First-principles data

Crystal & Symmetry & Case & Theory & Remark & Result \\
\hline
(110)-oriented tetragonal MgSc$_{2}$Mn surface & P4/mmm & t$_{film}$ = 4.5 Å & DFT (PBEsol) & - & mean nearest-neighbour distance 2.596 Å; slab thickness d between the centres of the outermost atoms 2.417 Å; shortest interatomic distance 2.463 Å \\
(010)-oriented monoclinic GeSi$_{5}$ surface & P2/c & 10.9 Å layer with hydrogen surface passivation & r2SCAN+rVV10 & doubtful: the cell's symmetry or starting geometry may have kept it from a lower structure & ionization potential 5.1 eV \\
rhombohedral Ta$_{2}$Mo$_{3}$ & R-3m & - & MS-PBEl & - & density of states within about 0.4 eV of the Fermi energy 0.494 states/eV per atom \\
(110)-oriented cubic Mn$_{2}$FeSn surface & F-43m & t$_{film}$ = 8.4 Å & DFT (PBEsol) & - & work function φ 4.5 eV \\
(11-20)-oriented hexagonal Zr$_{4}$RuAlC$_{2}$ surface & P-6m2 & t$_{film}$ = 6.5 Å & r2SCAN+SOC & doubtful: it includes the strain energy of another functional's geometry & surface energy 1.9 J/m² \\
rhombohedral Mg$_{3}$Zn$_{4}$S$_{2}$Se$_{5}$ & R3m & point defect V$_{Zn}^{×}$ (site 3 of 4), 42-atom supercell & DFT-LDA & doubtful & net magnetic moment of the simulation cell (spin only) 0.000 Bohr magnetons \\
β-Sr$_{2}$SiO$_{4}$ & - & point defect Ag$_{Sr}$ (8-fold site), substituted fraction x = 1/8 & r2SCAN meta-GGA & - & net magnetic moment of the simulation cell (spin only) 1 Bohr magnetons; largest atomic spin magnetic moment 0.432 Bohr magnetons \\
AuAlGeSe4 & C2 & - & HSE06 hybrid DFT & - & cell length a 8.129 Å; lattice constant b 10.60 Å; c-axis lattice parameter 5.747 Å; density 5.812 g/cm^3; mean nearest-neighbour distance 2.416 Å; average distance d$_{avg}$ from Al to the 4 nearest atoms 2.411 Å \\